Task: estimate the RPBE result for Cl diffusion in bulk Rh (remark: the same calculation in r2SCAN missed its lab check).
Answer: energy of Cl in the substitutional position above its ground-state configuration there 0.00 eV, substitutional chlorine–rhodium vacancy pair energy relative to the most stable chlorine state there 0.46 eV and relative stability of the Cl interstitial/interstitialcy (energy above the lowest-energy Cl state there) 2.36 eV

Q: What does r2SCAN give for Cl diffusion along the Σ3 (110) twist grain boundary in bcc Mo (remark: this method missed its lab check)?
A: The energy of Cl in the substitutional position above its ground-state configuration there is 0.00 eV, the substitutional chlorine–molybdenum vacancy pair energy relative to the most stable chlorine state there is 1.33 eV and the relative stability of the Cl interstitial/interstitialcy (energy above the lowest-energy Cl state there) is 1.34 eV.

Q: What does r2SCAN give for Cl diffusion along the coincidence interface of Ir(111) with N-terminated wurtzite AlN(000-1) (matched at 4:3 surface cells, rotated by 30°, AlN strained by 1% and 1%) (remark: this method missed its lab check; an idealized interface)?
A: The energy of Cl in the substitutional position above its ground-state configuration there is 0.06 eV and the relative stability of the Cl interstitial/interstitialcy (energy above the lowest-energy Cl state there) is 0.00 eV.

Task: estimate the r2SCAN result for Cl diffusion along the coincidence interface of Mo(110) with bcc Ta(110) (surface cell ratio 9:8, misorientation 19.5°, Ta strain ε1 = 1.1%, ε2 = 1.1%) (remark: this method missed its lab check; an idealized interface; an atom of the conductor has entered the other material).
Answer: energy of Cl in the substitutional position above its ground-state configuration there 0.00 eV

Task: estimate the r2SCAN result for diffusion of Cl along the fcc Ir Σ5 (210)[001] symmetric tilt GB (remark: this method missed its lab check).
Answer: energy of Cl in the substitutional position above its ground-state configuration there 0.25 eV, substitutional chlorine–iridium vacancy pair energy relative to the most stable chlorine state there 0.00 eV and relative stability of the Cl interstitial/interstitialcy (energy above the lowest-energy Cl state there) 1.31 eV

Task: estimate the PBEsol result for interfacial diffusion of Cl at the Cu(111)/β-Si3N4(0001) coincidence interface (9:1 supercell match, relative rotation 0°, with the strain (-0.3% and -0.3%) applied to Si3N4) (remark: the same calculation in r2SCAN missed its lab check; an idealized interface).
Answer: energy of Cl in the substitutional position above its ground-state configuration there 0.00 eV, substitutional chlorine–copper vacancy pair energy relative to the most stable chlorine state there 0.07 eV and relative stability of the Cl interstitial/interstitialcy (energy above the lowest-energy Cl state there) 0.62 eV